DFT results

| Crystal | Symmetry | Case | Theory | Remark | Result |
|---|---|---|---|---|---|
| gaseous IrO2I | - | name: iododioxoiridium | CCSD(T)//ωB97X-D3(BJ) | not checked against measurements; probably a little low, as the bonds to iodine come out too short | vertical electron affinity 1.89 eV; anion vertical detachment energy 2.84 eV |
| bare (111)-oriented aluminum surface | - | surface Al atom (bonded to 9 Al, and to Mo of the adsorbate; 1.5 Å below the adsorbate-free surface's top heavy atom) beside the adsorbed product of the step MoCl4* → MoCl3* + Cl* (earlier: MoCl5 dissociates at its bond to Cl), coverage = 0.91/nm2 | r2SCAN ΔSCF on r2SCAN+rVV10 geometries | its lab check passed, but had no case like this; the product may have lower forms | core-level Al 2p3/2 binding energy (from the Fermi level, calibrated to one measured line) 72.67 eV; core-level Al 2p3/2 binding-energy shift (relative to the substrate's own line) 0.02 eV; initial-state part of the Al 2p3/2 shift (relative to the substrate's own line) 0.08 eV; final-state (screening) part of the Al 2p3/2 shift (relative to the substrate's own line) -0.06 eV |
| H/Si(100)-(2×1) (1 ML, one H per dimer atom) | - | C atom (in C9H24HfN3; bonded to 2 H, N and C; one of 3 alike) of the adsorbed product of the step Si-H* + Hf(NEtMe)4 → Si-Hf(NEtMe)3* + HNEtMe, coverage = 0.85/nm2 | HSE06 ΔSCF on r2SCAN+rVV10 geometries | not checked against measurements; the product may have lower forms | core-level C 1s binding-energy shift (relative to C bonded to 2 H, N and C in gaseous Hf(NEtMe)4) -0.05 eV |
| zinc blende gallium arsenide | F4̄3m, no. 216 | Mg interstitial, q = +2 | DFT-PBEsol | - | distance from Mg to As (the 4 nearest As) 2.55 Å; stretching force constant between Mg and As (the 4 nearest As) 4.2 eV/Å²; distance from Mg to Ga (the 6 nearest Ga) 2.94 Å; stretching force constant between Mg and Ga (the 6 nearest Ga) 1.7 eV/Å² |
| SiClF2 adsorbed on Si-terminated IrSi(011) (axes b < a < c) | - | - | RPBE//rev-vdW-DF2 | the same calculation in rev-vdW-DF2 missed its lab check; some starts fell apart, so it may be short-lived | formation energy (against HF(g), SiH4(g), HCl(g) and H2(g)) -3.71 eV |
| 4H-silicon carbide | - | N interstitial, 4H, q = 0, Cs symmetry | HSE06 at r2SCAN's lattice | - | bond length N-C (at the defect) 1.373 Å |
| amorphous SiO2 with 4.1 Si-CH3 per nm² | - | surface Si atom (bonded to 2 O and C, and to Cl of the adsorbate; 1.9 Å below the adsorbate-free surface's top heavy atom) beside reacted BCl3 (split into CH3BCl2 (with CH3 from the slab, with no bond to the surface) and Cl (on Si)), coverage 0.69 per nm² | PBEsol ΔSCF on r2SCAN+rVV10 geometries | its lab check passed, but had no case like this; one small patch, and a learned potential made the glass; other products may be lower | core-level Si 2p3/2 binding energy (from the vacuum level of the adsorbate-free surface, calibrated to one measured line) 107.32 eV; core-level Si 2p3/2 binding-energy shift (relative to the substrate's own line) -0.51 eV |
| the reaction Al(CH3)2Cl* → Al(CH3)Cl* + CH3* on Co(0001) | - | - | r2SCAN+rVV10//rev-vdW-DF2 | the same calculation in rev-vdW-DF2 missed its lab check; it probably has a faster way to split; only an estimate, as no saddle converged; a reactant or product has no intact minimum | energy of the transition state relative to the gas-phase reactant -0.28 eV |
| peroxo species hosting self-trapped holes (charge state +2) in amorphous In-Ga-Zn-O (cation composition 2:1:3) | - | location: within a few Å of O (VBM site), original bonds: Zn 2.00 Å, Zn 2.00 Å, Zn 2.05 Å, In 2.14 Å | HSE06 (relaxed in HSE06) | a learned potential made the glass; not checked against measurements, and a related check on crystals missed; one site in one model | effective correlation energy U -0.58 eV |
| gaseous trimethylsilane (SiHMe3) | - | C atom (bonded to 3 H and Si; one of 3 alike), single molecule in vacuum | r2SCAN ΔSCF on r2SCAN+rVV10 geometries | - | core-level C 1s binding energy (from the vacuum level, calibrated to one measured line) 289.92 eV; core-level C 1s binding-energy shift (relative to C bonded to 4 H in gaseous CH4) -0.92 eV; initial-state part of the C 1s shift (relative to C bonded to 4 H in gaseous CH4) -0.11 eV; final-state (screening) part of the C 1s shift (relative to C bonded to 4 H in gaseous CH4) -0.81 eV |
| polar o-ZrO₂ with 18.8% of the cations replaced by Sn | - | σ = 0, Zr₂₆Sn₆O₆₄ SQS (one configuration), monodomain, direction 1 = longest axis, direction 3 = +P defined from the fluorite structure | DFT-r2SCAN | not checked against measurements | elastic constant C11 185 GPa; elastic constant C22 355 GPa; elastic constant C33 343 GPa; elastic constant C23 108 GPa; elastic constant C13 25 GPa; elastic constant C12 72 GPa |
| germanium-doped monoclinic ZrO₂, S.G. P21/c, 3.12% cation-site doping, 3.12% of O sites vacant and uncompensated | - | σ = 0, single SQS configuration, Zr₃₁GeO₆₂ | DFT (LDA) | not checked against measurements | energy relative to the polar Pca21 phase -30.3 meV per formula unit |
| Ru(0001) with no preadsorbed species | - | band of the O-C stretch of CH3 bonded to O (mixed with the skeletal bend at Ru bonded to O and 9 Ru; one mode per cell) at the reacting site before the step OMe* + H* → MeOH (earlier: MeOH dissociates at a bond to H), 1.0 nm² supercell | rev-vdW-DF2 | not checked against measurements | infrared intensity (per cell, field normal to the surface) 50 km/mol |
| the gas-phase dissociation PtCp(OH) → Pt(OH) + Cp | - | - | PBE0-D3(BJ)//ωB97X-D3(BJ) | not checked against measurements | bond dissociation energy at 0 K 3.38 eV |
| a-In-Ga-O (cation ratio In:Ga = 3:1) | - | O atom (bonded to 2 In and 1 Ga at 1.80 to 2.10 Å), undefected host, quenched structure no. 2 | HSE06 on r2SCAN geometries | such values missed their lab check; a learned potential made the glass | quadrupole coupling C_Q of ¹⁷O 5.28 MHz |
| bare (110)-oriented tungsten surface | - | surface W atom (bonded to 10 W, and to C of the adsorbate; level with the adsorbate-free surface's top heavy atom; one of 2 alike) beside intact adsorbed benzene, coverage = 0.88/nm2 | PBEsol ΔSCF on r2SCAN+rVV10 geometries | its lab check passed, but had no case like this | core-level W 4f7/2 binding energy (from the Fermi level, calibrated to one measured line) 31.18 eV; core-level W 4f7/2 binding-energy shift (relative to the substrate's own line) -0.21 eV |
| reaction of AlCl* with H* forming Al* and HCl* on Al/Sc-terminated Al₃Sc(111) | - | - | rev-vdW-DF2 | this method missed its lab check; only an estimate, as no saddle converged; the top lies below the separated reactants or products | activation barrier from the separately adsorbed reactants 1.71 eV |
| self-trapped holes (a peroxide at charge +2) in amorphous InGaZnO4 (cooled at 270 K/ps) | - | on atoms within a few Å of an O site at the top of the valence band, originally bonded to Zn at 1.84 Å, Ga at 1.89 Å, Zn at 1.92 Å | DD-PBE0 | a learned potential made the glass; not checked against measurements, and a related check on crystals missed; one site in one model | transition level below conduction band (+2/0) 2.09 eV; transition level above valence band (+2/0) 1.42 eV |
| post-reactive complex in the gas-phase reaction of Rh(CH₂CHCH₂)(CO)₂ with HI to give RhI(CO)₂ and CH₃CHCH₂ | - | multiplicity: singlet | r2SCAN-D4//ωB97X-D3(BJ) | not checked against measurements | enthalpy at 298 K relative to the separated reactants -117.2 kJ/mol |
| ZrO₂(1̄11) (monoclinic, clean surface) | - | surface Zr atom (bonded to 6 O, and to I of the adsorbate; 1.3 Å below the adsorbate-free surface's top heavy atom; one of 3 alike) beside reacted SiH2I2 (split into H2ISi (on O and Zr) and I (on Zr)), coverage = 0.75/nm2 | HSE06 ΔSCF on r2SCAN+rVV10 geometries | its lab check passed, but had no case like this; its calibration, in a metal, may not carry over; other products may be lower; less sure for a transition metal in a compound | core-level Zr 3d5/2 binding energy (from the vacuum level of the adsorbate-free surface, calibrated to one measured line) 186.72 eV |
| zinc and vanadium co-doped zinc blende AlN, 4.17 at.% Zn and 2.08 at.% V on the cation sublattice | - | σ = 0, single SQS configuration, Al₄₅Zn₂VN₄₈ | DFT-PBEsol | the same calculation in HSE06 missed its lab check | calculated band gap (counting any defect levels) 0.6 eV |
| bare (111)-oriented iridium surface | - | O atom (in CO; bonded to C; one of 2 alike) of reacted CoCp(CO)2 (split into C5H5Co (on Ir) and 2 × CO (on Ir)), coverage = 0.98/nm2 | PBEsol ΔSCF on r2SCAN+rVV10 geometries | its lab check passed, but had no case like this; other products may be lower | core-level O 1s binding energy (from the Fermi level, calibrated to one measured line) 532.25 eV |
| the aqueous cleavage of the Si-N bond of Si(NH2)(OH)2-NH2 (a cluster model of silicon nitride) by H3PO4 | - | 3 further explicit waters, etchant at 1 mol/L, associative path | ωB97M-V/SMD//B3LYP-D4 | this method missed its lab check; ωB97M-V's Si-N barriers are far below those from measured etch rates | gas-phase electronic part of the Gibbs energy barrier at 25 °C 19.2 kJ/mol; continuum solvation part of the Gibbs energy barrier at 25 °C 33.0 kJ/mol; zero-point part of the Gibbs energy barrier at 25 °C -13.7 kJ/mol; thermal enthalpy part of the Gibbs energy barrier at 25 °C 3.0 kJ/mol; entropic (-TΔS) part of the Gibbs energy barrier at 25 °C -6.9 kJ/mol |
| gaseous InCl2(NMe2) | - | name: dichloro(dimethylamido)indium | ωB97M-V//ωB97X-D3(BJ) | not checked against measurements | vertical ionization energy 8.52 eV; adiabatic ionization energy 8.00 eV; vertical electron affinity 0.35 eV; adiabatic electron affinity 1.81 eV; anion vertical detachment energy 2.74 eV |